Simulation summary

Formula  Space group  System  Functional  Remark  Result
FeRh2Al8  -  film, in (001) orientation,, about 11 Å thick, orientation given in the ordered crystal's axes, with gallium in place of the outermost aluminum  HSE06  -  N(E) within ~0.2 eV of E_F 0.224 states/eV per atom; maximum local spin moment 2.296 Bohr magnetons
MgCu2SiSe4  Pmn21  Ni substituting for Cu, 1 in 8  HSE06  -  lattice parameter along the a axis 7.968 Å; unit-cell edge length b 6.834 Å; lattice parameter c 6.550 Å; avg. dopant–NN distance (4 neighbors) 2.436 Å; atomic volume change ΔΩ/Ω_0 -0.038 %
Ag4ZnIn2  C2/m  -  PBEsol  without LO-TO splitting  top zone-centre optical mode 204 cm⁻¹
Cs2HfCl4Br2  No. 12  (100) face, slab thickness = 12.7 Å  PBEsol  -  E_vac − E_VBM 6.10 eV
MgGa2S2Se2  No. 1  -  HSE06  -  orientationally averaged effective hole mass (harmonic average) 0.571 m₀
In3Se4  No. 166  -  HSE06+D3(BJ)  -  N(E) within ~0.4 eV of E_F 0.145 states/eV per atom
Ta3Nb4Rh  P4/mmm  (110) surface, 11.5 Å film  optB88-vdW  -  N(E) within ~0.2 eV of E_F 1.184 states/eV per atom
ordered Sc0.5In0.5N  No. 51  -  r2SCAN  -  lattice parameter along the a axis 6.459 Å; unit-cell edge length b 3.249 Å; lattice parameter c 9.156 Å
Ti4IrAu  No. 123  (110) face, slab thickness = 6.4 Å  r2SCAN  -  N(E) within ~0.2 eV of E_F 1.235 states/eV per atom
TiCo2Ga  No. 225  point defect Zr(Ti), 1/8 substitution  vdW-DF2  -  N(E) within ~0.4 eV of E_F 0.573 states/eV per atom; spin polarization near E_F 43.46 %; net spin magnetic moment per cell 7.941 Bohr magnetons; maximum local spin moment 0.571 Bohr magnetons
TaIr5  Cmmm  (010) surface, 17.4 Å film  HSE03  -  work function Φ 4.97 eV
Mg2SiGePAs3  No. 1  -  HSE06  -  mixing energy relative to Mg2Si2PAs3 and Mg2Ge2PAs3 in the C2 structure -0.219 meV per atom
ScNiP  No. 62  (001) face, slab thickness = 14.0 Å  HSE06  doubtful: it includes the strain energy of another functional's geometry  surface energy σ 2.17 J m-2
BaCa2Au2  No. 36  point defect Rb(Ba), 1/6 substitution  HSE06  -  N(E) within ~0.4 eV of E_F 0.558 states/eV per atom
Ba2Mg3Al  No. 166  point defect Sn(Al), 1/4 substitution  PBEsol  -  ΔE_sub -1.25 eV
AgIn5  P4/mmm  -  SevenNet-l3i5 (machine-learned potential)  -  cell volume per atom 25.7 A^3/atom
MgScZn3  No. 63  -  PBEsol  -  N(E) within ~0.2 eV of E_F 0.546 states/eV per atom; polycrystalline shear modulus in the Voigt-Reuss-Hill approximation 44.10 GPa; Hill-averaged Young's modulus 110.0 GPa; Poisson's ratio (Voigt–Reuss–Hill average) 0.247; longitudinal sound velocity v_l (polycrystalline) 5.037 km s⁻¹; transverse elastic wave velocity in the polycrystal 2.918 km s⁻¹
HfTa2WC4  No. 160  point defect Zr(Ta) (site 3 of 4), Zr doping level: 25%  SG4  -  N(E) within ~0.4 eV of E_F 0.296 states/eV per atom
Y4SbAsSe2  P2/m  neutral Y vacancy (next to 2 As, 1 Sb and 3 Se), 32-atom cell  HSE12  -  N(E) within ~0.4 eV of E_F 0.239 states/eV per atom
RuPd5GeSi2  No. 38  (110) face, slab thickness = 3.5 Å  r²SCAN+SOC  -  work function Φ 4.56 eV
InAu2SbBi2  R3m  -  r2SCAN  -  lowest optical phonon frequency at Γ (imaginary shown as negative) 28.35 cm⁻¹
K2Mg3SiP4  No. 5  point defect Cu(Mg) (site 1 of 3), 1/9 substitution  r2SCAN  -  lattice parameter along the a axis 5.810 Å; unit-cell edge length b 13.83 Å; lattice parameter c 5.915 Å; avg. dopant–NN distance (4 neighbors) 2.409 Å; atomic volume change ΔΩ/Ω_0 -2.054 %
PdNi3  C2/m  (010) surface, 5.2 Å film  PBEsol  -  surface energy σ 2.38 J m-2
Sb4Te3  No. 166  point defect Se(Te) (site 1 of 3), Se doping level: 16.7%  HSE06+D3(BJ)  -  calculated highest occupied to lowest unoccupied eigenvalue gap 0.117 eV
Ti2Co2In  P4/mbm  (100) surface, 10.5 Å film  r²SCAN+rVV10  -  work function Φ 3.80 eV
Si3Ge2C3  C2  -  GFN1-xTB (tight binding)  -  bulk modulus K 142 GPa
Ti5ZnSb2  No. 140  (101) face, slab thickness = 6.9 Å  r²SCAN+SOC  -  N(E) within ~0.2 eV of E_F 1.079 states/eV per atom
CsCdInP2  No. 12  -  MACE-MPA-0+D3(BJ) (machine-learned potential)  -  bulk modulus K 30 GPa
SrAl2As2  No. 194  -  MACE-MPA-0 (machine-learned potential)  -  bulk modulus K 61 GPa
Ag7In6  No. 166  (10-11) face, slab thickness = 9.6 Å  HSE06  doubtful: it includes the strain energy of another functional's geometry  surface energy σ 0.57 J m-2
Ru3Co2Ni2  No. 166  (10-11) face, slab thickness = 8.9 Å  r2SCAN  -  ⟨d_NN⟩ 2.498 Å; film thickness t from the outermost nuclear positions 8.305 Å; min. internuclear distance 2.435 Å
Ca2MnSnSe4  No. 10  -  PBEsol+DMFT  -  maximum PM-phase persistent d-shell moment 4.862 Bohr magnetons; highest instantaneous on-site magnetic moment of the d electrons 4.876 Bohr magnetons